Computed values

formula	case	theory	remark	thermochemical reaction threshold ΔE(0 K) [eV]
the gas-phase ion-pair formation e⁻ + CH3F → CH3⁺ + F⁻ + e⁻	-	B2GP-PLYP-D3(BJ)//ωB97X-D3(BJ)	not checked against measurements	11.04
gas-phase dissociative ionization e⁻ + InMe2(hfac) → InMe(hfac)⁺ + CH3 + 2 e⁻	hfac: hexafluoroacetylacetonato	PBE0-D3(BJ)//ωB97X-D3(BJ)	not checked against measurements	9.39
gas-phase DEA process e⁻ + Sb(CF3) → Sb + CF3⁻	-	B2GP-PLYP-D3(BJ)//ωB97X-D3(BJ)	not checked against measurements	0.33
loss of Br⁻ from SiFBr2 on gas-phase electron attachment to leave neutral SiFBr	-	PBE0-D3(BJ)//ωB97X-D3(BJ)	not checked against measurements	-1.00